Computed values

TASK gives near-interface Ga vacancy in a pseudomorphic Al$_{0.25}$Ga$_{0.75}$N/GaN(0001) heterostructure (6.2 Å into the GaN from interface 1, the Ga face, (0001), of GaN against Al0.25Ga0.75N, at a site bonded to 4 N) (remark: one site in one model; the same calculation in HSE06 missed its lab check) an effective correlation energy U (charge -1) of 0.42 eV and an effective correlation energy U (charge -2) of 0.43 eV. HSE06 on r2SCAN geometries gives an O atom (bonded to 1 In, 1 Ga and 1 Zn; 2.82 Å from the defect) at an O vacancy (charge 0; the missing O was bonded to 2 In and 1 Ga; nearest metals Ga at 1.5 Å, In at 1.7 Å, In at 2.5 Å, Ga at 2.8 Å and Zn at 3.1 Å) in a-In–Ga–Zn–O with cation ratio In:Ga:Zn = 2:3:1 (remark: such values missed their lab check; a learned potential made the glass) a quadrupole coupling C_Q of ¹⁷O of 6.05 MHz. HSE06 on r2SCAN geometries predicts that an O atom (bonded to 1 In and 2 Ga; 1.82 Å from the defect) at interstitial H (charge -1; as a hydroxyl; nearest metals Ga at 2.4 Å, Ga at 2.6 Å, In at 2.6 Å, Ga at 2.7 Å and In at 3.0 Å) in amorphous In-Ga oxide (In:Ga = 1:2) (remark: such values missed their lab check; a learned potential made the glass; metals trap two of the electrons, and in HSE06 such forms are almost never as stable as charge +1) has a quadrupole coupling C_Q of ¹⁷O of 3.34 MHz. PBEsol on HSE06 geometries predicts that a gallium–magnesium defect pair (Ga$_\text{Al}$–Mg$_\text{Al}$) in theta-Al$_{2}$O$_{3}$ (C2/m, no. 12) (charge 0, spin 1/2, on the Al site with 4 O at a mean 1.77 Å and the Al site with 6 O at a mean 1.93 Å, about C1 symmetry, nucleus: O with 3 Al at 1.77 to 1.87 Å, 2.65 Å from the atom with the most spin) (remark: HSE06, which gave the structure, may spread the hole too far) has an isotropic ¹⁷O hyperfine coupling a of -5.81 MHz, an axial ¹⁷O hyperfine coupling b (A∥ = a + 2b) of -10.2 MHz, a quadrupole coupling eQVzz/h of ¹⁷O of 3.06 MHz and a net spin on the atom (in its Voronoi cell) of 0.063 electrons. r2SCAN on r2SCAN+rVV10 geometries predicts that a C atom (in C8H20N2OTa; bonded to 3 H and C; C-C 1.52 Å; one of 2 alike) of the adsorbed product of the step O-Ta(NtBu)(NEt2)2* + H2O → O-Ta(NtBu)(NEt2)(OH)* + HNEt2 (earlier: Ta(NtBu)(NEt2)3 binds at O-H and loses NEt2 as HNEt2) on hydroxylated monoclinic HfO$_{2}$(-111) surface (2.3 terminal OH/nm², 2.3 bridging OH/nm²) (coverage 0.76 per nm²) (remark: the product may have lower forms) has a Bader charge of C (ground state) of 0.01 e, a Bader charge of C (with the core hole, counting its charge) of -1.09 e, an adsorbate's gain of Bader electrons with the core hole (which overstates the charge transfer) of 0.13 and a range of the initial-state C 1s shifts over the like atoms (highest less lowest) of 0.20 eV. optB88-vdW on rev-vdW-DF2 geometries gives an ordered monolayer of the phosphonic acid C8H19O3P (R-PO(OH)2 → RPO3H* + ½ H2, R = octyl) on pristine (100) face of ZrN (remark: not checked against measurements; a small difference, which magnifies errors) a reaction energy per added molecule (on going from 3.18 to 3.82 per nm², negative if favourable) of -4.9 eV and a reaction energy per added molecule (on going from 3.82 to 4.77 per nm², negative if favourable) of -5.1 eV. DFT (r2SCAN) predicts that an In atom (neighbours O at 2.06, 2.09, 2.11, 2.16 and 2.18 Å; nearest metal Zn at 3.07 Å) in a-In–Ga–Zn–O with cation ratio In:Ga:Zn = 1:3:6 (defect-free, quenched sample 8) (remark: not checked against measurements; a learned potential made the glass) has an initial-state In 1s binding-energy shift (relative to its element's mean in the defect-free film) of 0.08 eV. r2SCAN-D4/SMD//B3LYP-D4 predicts that the NH$_{3}$-promoted aqueous hydrolysis of the B–O bond in the borosilicate glass model cluster BF$_{2}$–OSi(OH)$_{3}$ (3 further explicit waters, etchant at 1 mol/L, associative path) (remark: this method missed its lab check; rough, as its top isn't a saddle) has a Gibbs energy barrier at 25 °C (largest rise from the reactants or any minimum reached first) of 73.7 kJ/mol and a log10 of the Eyring rate per bond in s⁻¹ (25 °C, 1 mol/L of etchant) of -0.1.